crystal; case; theory; remark; result
all-amorphous Al2O3-on-InGaZn4O7 stack; "C on O's site with added H (charge -1; 1.6 Å into the amorphous InGaZn4O7 from the interface; nearest its centre are C at 0.5 Å, H at 0.5 Å and Zn at 2.0 Å) in a stack"; PBEsol on HSE06 geometries; "atoms' shifts narrowly missed their lab check; one small model of the interface; a lower structure may be missing"; "defect-induced Al 2p core-level binding-energy shift without final-state effects, for an individual atom 2.9 Å from the defect centre -0.18 eV; defect-induced O 1s core-level binding-energy shift without final-state effects, for an individual atom 3.0 Å from the defect centre -0.19 eV; defect-induced Zn 2p core-level binding-energy shift without final-state effects, for an individual atom 3.2 Å from the defect centre -0.11 eV; defect-induced O 1s core-level binding-energy shift without final-state effects, for an individual atom 3.2 Å from the defect centre -0.37 eV; defect-induced ΔEB(O 1s) (initial state, one atom 3.3 Å from the defect center, lower of 2 distinct values there) -0.44 eV; defect-induced ΔEB(O 1s) (initial state, averaged over 2 atoms 3.3 Å from the defect center, higher of 2 distinct values there) -0.35 eV"
the reaction CH3O* → HCHO* + H* on Si-terminated CoSi2(111); -; harmonic transition-state theory on rev-vdW-DF2; this method missed its lab check on barriers; "log10 of the forward rate constant in s⁻¹ at 200 °C 1.0; log10 of the forward rate constant in s⁻¹ at 300 °C 2.9; log10 of the forward rate constant in s⁻¹ at 400 °C 4.2; log10 of the reverse rate constant in s⁻¹ at 300 °C, per site at unit coverages 7.4"